| Crystal | Symmetry | Theory | Remark | Effective mass of electrons [m₀] |
|---|---|---|---|---|
| vacancy-ordered double perovskite cesium zirconium bromide | - | DFT (r2SCAN) | doubtful | 1.79 |
| Sn2HfSiO8 | Cmmm | WC | - | 0.29 |
| monoclinic ordered InSe0.25S0.75 | Cm | rVV10 | doubtful: the gap is so narrow that the bands may be inverted | 0.07 |
| Tl2ThSnS4 | P2/m | r2SCAN+SOC | - | 0.35 |
| tetragonal KAlS2 | I-4m2 | revTPSS | - | 0.42 |
| Fr2MoOBr5 | I4mm | DFT (r2SCAN) | - | 1.76 |
| rhombohedral GeHfO3 | R3m | LAK | - | 0.63 |
| rhombohedral Rb2MgC2O6 | R-3m | optB88-vdW | - | 1.23 |